DFT results

Task: estimate the transition-state theory on r²SCAN+rVV10 (no better than guessing on published processes) result for the initial uptake of tricarbonyl(cycloheptatriene)molybdenum after the inhibitor aniline (100 Pa; a full layer wherever it stays) on bare Mo(110) versus amorphous Si3N4 with surface densities of 4.3 nm⁻² NH2 and 4.3 nm⁻² NH (precursor at 10 Pa) (remark: this method missed its lab check on sticking probabilities; first steps on ideal surfaces, not a film's selectivity; one patch of a glass that a learned potential made; the slab has a lower form; this approach missed its lab check on selectivity; uptake on Mo(110) is rough).
Answer: orders of magnitude by which uptake on Mo(110) is faster than on Si3N4 at 150 °C -8.0, orders of magnitude by which uptake on Mo(110) is faster than on Si3N4 at 250 °C -7.0 and orders of magnitude by which uptake on Mo(110) is faster than on Si3N4 at 350 °C -6.6